Calculated properties

formula & space group & functional & remark & result \\
\hline
B19 IrW & - & r2SCAN + SOC & not checked against measurements & squared Drude plasma frequency (ħω_p)² along a 33.4 eV²; (ħω_p,b)² 42.0 eV²; squared Drude plasma frequency (ħω_p)² along c 32.8 eV² \\
orthorhombic Pd$_{2}$MgCa$_{2}$ & Immm & GGA-PBEsol & not checked against measurements & squared Drude plasma frequency (ħω_p)² along a 28.7 eV²; (ħω_p,b)² 26.5 eV²; squared Drude plasma frequency (ħω_p)² along c 19.6 eV² \\
hexagonal Ru$_{2}$B$_{3}$ & P6$_{3}$/mmc & GGA-PBEsol & not checked against measurements & squared Drude plasma frequency (ħω_p)² along a 25.9 eV²; squared Drude plasma frequency (ħω_p)² along c 17.8 eV² \\
Pt2Si & I4/mmm & GGA-PBEsol & not checked against measurements & squared Drude plasma frequency (ħω_p)² along a 36.6 eV²; squared Drude plasma frequency (ħω_p)² along c 84.9 eV² \\